Calculated properties

Compound & System & Method & Closest I(ads)–Ru(surf) contact [angstrom] & d_I–H of the adsorbed species [angstrom] \\
\hline
HI adsorbed on Ru(0001) precovered with 11.8 F per nm² & 1.02 nm² cell & rev-vdW-DF2 & 2.71 & 1.65 \\